| Formula | Symmetry | Method | Result |
|---|---|---|---|
| cubic ScCoSb | F-43m | r2SCAN | interband ε2 (3 eV) 15; interband ε2 (5 eV) 9.8 |
| TiNb2Sn | P4/mmm | r2SCAN | interband ε2 (3 eV) 17; interband ε2 (5 eV) 10 |
| monoclinic Pd<sub>2</sub>TiTe<sub>3</sub> | P2<sub>1</sub>/m | r2SCAN+rVV10 | interband ε2 (3 eV) 11; interband ε2 (5 eV) 6.4 |
| monoclinic Mg<sub>3</sub>Ga<sub>4</sub>Al<sub>7</sub> | C2/m | r2SCAN | interband ε2 (0.5 eV) 109; interband ε2 (0.75 eV) 100; interband ε2 (1 eV) 81; interband ε2 (1.25 eV) 64; interband ε2 (1.5 eV) 54; interband ε2 (2 eV) 38 |
| orthorhombic Ca<sub>4</sub>AuSnN<sub>2</sub> | Amm2 | r2SCAN | interband ε2 (0.5 eV) 0.65; interband ε2 (0.75 eV) 3.0; interband ε2 (1 eV) 11; interband ε2 (1.25 eV) 10; interband ε2 (1.5 eV) 8.4; interband ε2 (2 eV) 7.3 |
| Ti4AuGeC2 | P-6m2 | r2SCAN | interband ε2 (3 eV) 13; interband ε2 (5 eV) 12 |
| rhombohedral La<sub>8</sub>SiBi<sub>3</sub>Te<sub>4</sub> | R-3m | r2SCAN+rVV10 | interband ε2 (0.5 eV) 1.9; interband ε2 (0.75 eV) 1.3; interband ε2 (1 eV) 0.88; interband ε2 (1.25 eV) 1.5; interband ε2 (1.5 eV) 5.1; interband ε2 (2 eV) 6.9 |
| cubic Mg<sub>2</sub>IrAg | Fm-3m | r2SCAN | interband ε2 (3 eV) 9.8; interband ε2 (5 eV) 3.0 |
| orthorhombic Sc<sub>3</sub>Pd | Pnma | r2SCAN | interband ε2 (0.5 eV) 42; interband ε2 (0.75 eV) 30; interband ε2 (1 eV) 29; interband ε2 (1.25 eV) 27; interband ε2 (1.5 eV) 25; interband ε2 (2 eV) 19 |
| hexagonal ScNi<sub>3</sub>Ga<sub>2</sub> | P6/mmm | r2SCAN | interband ε2 (3 eV) 15; interband ε2 (5 eV) 5.9 |
| orthorhombic Y<sub>8</sub>Ru<sub>3</sub>Pt<sub>2</sub> | Cmmm | r2SCAN | interband ε2 (3 eV) 8.7; interband ε2 (5 eV) 8.5 |
| rhombohedral Pt<sub>3</sub>B<sub>2</sub> | R-3c | r2SCAN | interband ε2 (3 eV) 16; interband ε2 (5 eV) 13 |
| Y3Ga | Immm | r2SCAN | interband ε2 (3 eV) 13; interband ε2 (5 eV) 6.6 |
| hexagonal HoRhIn | P-62m | r2SCAN | interband ε2 (0.5 eV) 102; interband ε2 (0.75 eV) 69; interband ε2 (1 eV) 35; interband ε2 (1.25 eV) 28; interband ε2 (1.5 eV) 18; interband ε2 (2 eV) 13 |
| hexagonal CaIrB | P-6m2 | r2SCAN | interband ε2 (3 eV) 17; interband ε2 (5 eV) 5.9 |
| Ca2NbPt3Ge4 | P-4m2 | r2SCAN | interband ε2 (3 eV) 8.7; interband ε2 (5 eV) 8.2 |
| monoclinic V<sub>2</sub>W<sub>6</sub>Al | C2/m | r2SCAN | interband ε2 (3 eV) 23; interband ε2 (5 eV) 18 |
| Sc6AgZn5 | Cmmm | r2SCAN | interband ε2 (0.5 eV) 28; interband ε2 (0.75 eV) 8.5; interband ε2 (1 eV) 7.4; interband ε2 (1.25 eV) 16; interband ε2 (1.5 eV) 18; interband ε2 (2 eV) 14 |
| Mg4Pt5Cu | P4/mmm | r2SCAN | interband ε2 (3 eV) 10; interband ε2 (5 eV) 5.3 |
| tetragonal YHfRh<sub>2</sub> | P4/mmm | r2SCAN | interband ε2 (0.5 eV) 48; interband ε2 (0.75 eV) 29; interband ε2 (1 eV) 23; interband ε2 (1.25 eV) 17; interband ε2 (1.5 eV) 13; interband ε2 (2 eV) 11 |
| orthorhombic Ti<sub>3</sub>AlC | Cmcm | r2SCAN | interband ε2 (0.5 eV) 35; interband ε2 (0.75 eV) 19; interband ε2 (1 eV) 14; interband ε2 (1.25 eV) 19; interband ε2 (1.5 eV) 22; interband ε2 (2 eV) 19 |
| cubic VW | Pm-3m | r2SCAN | interband ε2 (0.5 eV) 25; interband ε2 (0.75 eV) 23; interband ε2 (1 eV) 25; interband ε2 (1.25 eV) 23; interband ε2 (1.5 eV) 25; interband ε2 (2 eV) 25 |
| cubic HfIr<sub>2</sub>Zn | Fm-3m | r2SCAN | interband ε2 (0.5 eV) 48; interband ε2 (0.75 eV) 45; interband ε2 (1 eV) 42; interband ε2 (1.25 eV) 40; interband ε2 (1.5 eV) 39; interband ε2 (2 eV) 24 |
| PtAlSi | F-43m | r2SCAN | interband ε2 (0.5 eV) 30; interband ε2 (0.75 eV) 19; interband ε2 (1 eV) 6.5; interband ε2 (1.25 eV) 3.5; interband ε2 (1.5 eV) 2.3; interband ε2 (2 eV) 1.6 |